Formula	Symmetry	System	Theory	Remark	Result
beta-Si3N4	P63/m	O on N's site next to O on N's site, charge 0, on the N site with 3 Si at 1.73 to 1.74 Å, atom: O with 2 Si at 1.61 to 1.62 Å, part of the defect	r2SCAN ΔSCF	such values missed their lab check	core-level O 1s binding-energy shift (relative to O on N's site at charge +1) -2.60 eV; initial-state part of the O 1s shift (relative to O on N's site at charge +1) -2.80 eV; final-state (screening) part of the O 1s shift (relative to O on N's site at charge +1) 0.20 eV
beta-Ga2O3	C2/m	In on Ga's site, charge 0, on the Ga site with 6 O at 1.94 to 2.07 Å, atom: O with 2 Ga at 1.82 Å and 1 In at 2.07 Å, 2.1 Å from the defect	r2SCAN ΔSCF	such values missed their lab check	core-level O 1s binding-energy shift (relative to the same site in the perfect crystal) -0.13 eV; core-level O 1s binding-energy shift (relative to the mean over O's sites in the perfect crystal) 0.00 eV; initial-state part of the O 1s shift (relative to the same site in the perfect crystal) -0.13 eV; final-state (screening) part of the O 1s shift (relative to the same site in the perfect crystal) 0.00 eV
α-cristobalite SiO2(101) with 4.9 single silanols per nm²	-	O atom (in C9H17HfN2O3; bonded to C and O) of the adsorbed product of the step O-Hf(C5H5)(NMe2)2* + O3 → O-Hf(NMe2)2(C5H5O3)* (earlier: HfCp(NMe2)3 binds at O-H and loses NMe2 as HNMe2), coverage 0.61 per nm²	r2SCAN ΔSCF on r2SCAN+rVV10 geometries	not checked against measurements; the product may have lower forms; less sure, as electrons probably drifted into a level that the hole pulls down	core-level O 1s binding-energy shift (relative to O bonded to O in gaseous O3) -2.88 eV; final-state (screening) part of the O 1s shift (relative to O bonded to O in gaseous O3) -1.81 eV
InGaZnO$_{4}$ in a low-density amorphous state at 5.53 g/cm³	-	O atom (of a hydroxyl; neighbours Ga at 1.98 Å (which has 5 O), Zn at 2.04 Å (5 O), Ga at 2.26 Å (5 O); H at 0.967 Å; 0.97 Å from the defect) at interstitial H (charge +1; as a hydroxyl; nearest metals Zn at 2.4 Å, Ga at 2.6 Å, Ga at 2.6 Å, In at 3.1 Å and Zn at 3.2 Å)	LAK ΔSCF on r2SCAN geometries	a learned potential made the glass; without the cell's charged background, about 0.2 eV higher per unit of positive charge	core-level O 1s binding-energy shift (relative to its element's mean in the defect-free film) 1.90 eV
monoclinic HfO$_{2}$(001)/amorphous SiO$_{2}$ stack	-	O atom (bonded to 4 Hf at 2.12 to 2.63 Å; 2.6 Å from the defect's centre; 2.6 Å into the monoclinic HfO2 from the interface) at an O vacancy (charge -1; spin moment 1 μB; 1.5 Å into the monoclinic HfO2 from the interface) in a stack	PBEsol ΔSCF on HSE06 geometries	atoms' shifts narrowly missed their lab check; one small model of the interface; the mean of any spin-split line	core-level O 1s binding-energy shift (relative to the mean line inside the monoclinic HfO2 without the defect) -0.06 eV
a-InGaO (In:Ga = 1:1)	-	O atom (of a hydroxyl; neighbours Ga at 1.94 Å (which has 5 O), In at 2.18 Å (6 O), In at 2.54 Å (6 O); H at 1.022 Å; 1.02 Å from the defect) at interstitial H (charge +1; as a hydroxyl; nearest metals Ga at 2.4 Å, Ga at 2.5 Å, In at 2.5 Å, In at 2.6 Å and Ga at 3.1 Å)	HSE06 ΔSCF on r2SCAN geometries	a learned potential made the glass; without the cell's charged background, about 0.2 eV higher per unit of positive charge	core-level O 1s binding-energy shift (relative to its element's mean in the defect-free film) 1.16 eV
SiO$_{2}$/Si(001) (model 3)	-	O atom (bonded to 2 Si at 1.62 to 1.65 Å with an angle of 149°; 1.6 Å from the defect's centre; 0.3 Å into the Si from the interface) at a regular Si-Si bond with added 2 F (charge 0; 0.6 Å into the Si from the interface) in a stack	r2SCAN ΔSCF on HSE06 geometries	atoms' shifts narrowly missed their lab check; one small model of the interface; atoms move off their sites	core-level O 1s binding-energy shift (relative to the same atom without the defect) 0.53 eV
CoSi$_{2}$(111) without adsorbates, its outer trilayer consisting of one Co plane between two Si planes	-	O atom (in C2CoNO3; bonded to N) of reacted Co(CO)3(NO) (split into C2CoNO3 (on Co and Si) and CO (on Co)), at a coverage of 0.91/nm²	PBEsol ΔSCF on r2SCAN+rVV10 geometries	not checked against measurements; other products may be lower	core-level O 1s binding-energy shift (relative to O bonded to N in gaseous Co(CO)3(NO), after adding the adsorbate-free surface's work function) -2.38 eV
GaAs(110), with one OH on each top Ga and one H on each top As	-	O atom (in ClMoO2; bonded to Mo; one of 2 alike) of the adsorbed product of the step O-H* + MoO2Cl2 → O-MoO2Cl* + HCl, coverage 0.74 per nm²	r2SCAN ΔSCF on r2SCAN+rVV10 geometries	not checked against measurements; the surface is metastable, as it has a lower form; the product may have lower forms; less sure, as electrons probably drifted into a level that the hole pulls down	core-level O 1s binding-energy shift (relative to O bonded to Mo in gaseous MoO2Cl2) -2.67 eV; final-state (screening) part of the O 1s shift (relative to O bonded to Mo in gaseous MoO2Cl2) -1.65 eV
amorphous mixed oxide of indium, gallium and zinc in the atomic proportions 4:2:3	-	O atom (neighbours Ga at 1.82 Å (which has 4 O), In at 2.06 Å (5 O), Zn at 2.11 Å (5 O)), defect-free, melt-quenched sample 6	r2SCAN ΔSCF	not checked against measurements; a learned potential made the glass	core-level O 1s binding-energy shift (relative to its element's mean in the defect-free film) -0.41 eV
bixbyite In2O3	Ia-3	Ta on In's site, charge +2, on the In site with 6 O at 2.13 to 2.23 Å, atom: O with 1 Ta at 1.97 Å and 3 In at 2.25 to 2.37 Å, 2.0 Å from the defect	HSE06 ΔSCF on r2SCAN geometries	such values missed their lab check	core-level O 1s binding-energy shift (relative to the perfect crystal) 1.29 eV
clean Si(100)-p(2×2) with buckled dimers	-	O atom (bonded to C and Si; one of 3 alike) of intact adsorbed Si(OEt)4, at a coverage of 0.85/nm²	r2SCAN ΔSCF on r2SCAN+rVV10 geometries	not checked against measurements; at best metastable, as a reacted form is lower	core-level O 1s binding-energy shift (relative to O bonded to C and Si in gaseous Si(OEt)4) 0.54 eV; initial-state part of the O 1s shift (relative to O bonded to C and Si in gaseous Si(OEt)4) 1.79 eV; final-state (screening) part of the O 1s shift (relative to O bonded to C and Si in gaseous Si(OEt)4) -1.25 eV
monoclinic ZrO$_{2}$	P2$_{1}$/c	Al-F pair (Al$_\text{Zr}$–F$_\text{i}$), charge -2, on the O site with 3 Zr at 2.05 to 2.16 Å, atom: O with 1 Al at 1.83 Å, 2 Zr at 2.07 to 2.09 Å and 1 F at 2.39 Å, 1.8 Å from the defect	r2SCAN ΔSCF	such values missed their lab check	core-level O 1s binding-energy shift (relative to the same site in the perfect crystal) -0.33 eV; core-level O 1s binding-energy shift (relative to the mean over O's sites in the perfect crystal) -0.55 eV; initial-state part of the O 1s shift (relative to the same site in the perfect crystal) -0.59 eV; final-state (screening) part of the O 1s shift (relative to the same site in the perfect crystal) 0.26 eV
a-InZnO (In:Zn = 1:2)	-	O atom (of a hydroxyl; neighbours In at 2.24 Å (which has 6 O), In at 2.26 Å (6 O), In at 2.28 Å (3 O); H at 1.005 Å; 1.0 Å from the defect) at interstitial H (charge -1; as a hydroxyl; nearest metals In at 2.6 Å, Zn at 2.7 Å, In at 2.8 Å, Zn at 2.8 Å and Zn at 2.9 Å)	r2SCAN ΔSCF	a learned potential made the glass; metals trap two of the electrons, and in HSE06 such forms are almost never as stable as charge +1; includes a lasting rearrangement of the glass; without the cell's charged background, about 0.2 eV higher per unit of positive charge	core-level O 1s binding-energy shift (relative to its element's mean in the defect-free film) 0.76 eV
pristine monoclinic HfO$_{2}$($\bar{1}$11)	-	O atom (bonded to H and C, and to Hf of the surface; donating an H bond to O) of intact adsorbed MeOH, at a coverage of 0.76/nm²	PBEsol ΔSCF on r2SCAN+rVV10 geometries	not checked against measurements	core-level O 1s binding-energy shift (relative to O bonded to H and C in gaseous MeOH) -1.24 eV
bare cubic TaN(100), distorted	-	O atom (bonded to Ta of the surface; one of 2 alike) of reacted O2 (split into 2 × O (on Ta)), coverage 0.65 per nm²	r2SCAN ΔSCF on r2SCAN+rVV10 geometries	not checked against measurements; the thin slab distorts; the surface is metastable, as it has a lower form; the slab is probably too thin, so it may be 0.4 eV off; other products may be lower	core-level O 1s binding-energy shift (relative to O bonded to 2 H in gaseous H2O, after adding the adsorbate-free surface's work function) -6.58 eV; initial-state part of the O 1s shift (relative to O bonded to 2 H in gaseous H2O, after adding the adsorbate-free surface's work function) -1.08 eV; final-state (screening) part of the O 1s shift (relative to O bonded to 2 H in gaseous H2O, after adding the adsorbate-free surface's work function) -5.50 eV
alpha-Al2O3	R-3c	interstitial W, charge 0, atom: O with 4 Al at 1.85 to 2.21 Å and 1 W at 2.20 Å, 2.2 Å from the defect	PBEsol ΔSCF on r2SCAN geometries	such values missed their lab check	core-level O 1s binding-energy shift (relative to the perfect crystal) -0.29 eV
a-InZnO (In:Zn = 1:3)	-	O atom (neighbours Zn at 1.94 Å (which has 4 O), Zn at 1.97 Å (4 O), In at 2.29 Å (5 O), In at 2.47 Å (6 O); 1.57 Å from the defect) at an O vacancy holding one H (charge -1; as H on metal; the missing O was bonded to 2 In and 2 Zn; nearest metals Zn at 1.8 Å, In at 2.0 Å, In at 2.3 Å, Zn at 2.4 Å and Zn at 3.3 Å)	HSE06 ΔSCF on r2SCAN geometries	not checked against measurements; a learned potential made the glass; it may ionize in a larger cell; metals trap two of the electrons, and in HSE06 such forms are almost never as stable as charge +1; without the cell's charged background, about 0.2 eV higher per unit of positive charge	core-level O 1s binding-energy shift (relative to its element's mean in the defect-free film) -0.76 eV
bilayer of a-Al$_{2}$O$_{3}$ on top of a-InGa$_{3}$Zn$_{2}$O$_{8}$	-	O atom (bonded to 1 Al at 1.81 Å, 1 Ga at 1.89 Å and 1 Zn at 1.95 Å; 3.0 Å from the defect's centre; 0.2 Å into the amorphous InGa3Zn2O8 from the interface) at interstitial H (charge +1; 0.7 Å into the amorphous InGa3Zn2O8 from the interface) in a stack	HSE06 ΔSCF	atoms' shifts narrowly missed their lab check; one small model of the interface; includes a wider rearrangement of the stack	core-level O 1s binding-energy shift (relative to the mean line inside the amorphous InGa3Zn2O8 without the defect) 1.01 eV
amorphous mixed oxide of indium, gallium and zinc in the atomic proportions 2:1:2	-	O atom (neighbours Ga at 1.86 Å (which has 4 O), Zn at 1.95 Å (4 O), Zn at 2.07 Å (2 O), In at 2.43 Å (6 O); 3.3 Å from the defect) at an O vacancy holding one H (charge -1; as H on metal; the missing O was bonded to 2 In and 2 Zn; nearest metals In at 2.2 Å, In at 2.2 Å, Zn at 2.5 Å, Zn at 2.9 Å and Zn at 3.0 Å)	HSE06 ΔSCF on r2SCAN geometries	not checked against measurements; a learned potential made the glass; it may ionize in a larger cell; metals trap two of the electrons, and in HSE06 such forms are almost never as stable as charge +1; includes a lasting rearrangement of the glass; without the cell's charged background, about 0.2 eV higher per unit of positive charge	core-level O 1s binding-energy shift (relative to its element's mean in the defect-free film) 0.51 eV
a-InZnO (In:Zn = 5:1)	-	O atom (neighbours In at 2.14 Å (which has 6 O), In at 2.16 Å (5 O), In at 2.16 Å (6 O), In at 2.32 Å (6 O)), defect-free, melt-quenched sample 1	r2SCAN ΔSCF	not checked against measurements; a learned potential made the glass	core-level O 1s binding-energy shift (relative to its element's mean in the defect-free film) 0.28 eV
bare Mo(110)	-	O atom (bonded to C, and to 3 Mo of the surface) of intact adsorbed tBuCOOH, coverage 0.89 per nm²	PBEsol ΔSCF on r2SCAN+rVV10 geometries	not checked against measurements	core-level O 1s binding-energy shift (relative to O bonded to C in gaseous tBuCOOH, after adding the adsorbate-free surface's work function) -1.14 eV
film of HfO$_{2}$ on nitrided-SiO$_{2}$/Si(001)	-	O atom (bonded to 2 Si at 1.62 Å with an angle of 127°; 2.7 Å into the amorphous SiO2 from the SiO2/HfO2 interface nearest the channel's lower face) in a stack	PBEsol ΔSCF on HSE06 geometries	atoms' shifts narrowly missed their lab check; one small model of the interface	core-level O 1s binding-energy shift (relative to the mean line inside the amorphous SiO2 on the channel's upper face) 0.59 eV; initial-state part of the O 1s shift (relative to the mean line inside the amorphous SiO2 on the channel's upper face) 0.43 eV; final-state (screening) part of the O 1s shift (relative to the mean line inside the amorphous SiO2 on the channel's upper face) 0.16 eV
a-InZnO (In:Zn = 1:5)	-	O atom (neighbours Zn at 1.99 Å (which has 4 O), Zn at 2.03 Å (4 O), Zn at 2.06 Å (3 O), Zn at 2.15 Å (4 O), Zn at 2.41 Å (4 O); 3.36 Å from the defect) at an O vacancy holding one H (charge +1; as H on metal; the missing O was bonded to 4 Zn; nearest metals Zn at 2.0 Å, Zn at 2.1 Å, Zn at 2.2 Å, Zn at 2.6 Å and Zn at 3.6 Å)	LAK ΔSCF on r2SCAN geometries	not checked against measurements; a learned potential made the glass; includes a lasting rearrangement of the glass; without the cell's charged background, about 0.2 eV higher per unit of positive charge	core-level O 1s binding-energy shift (relative to its element's mean in the defect-free film) 0.15 eV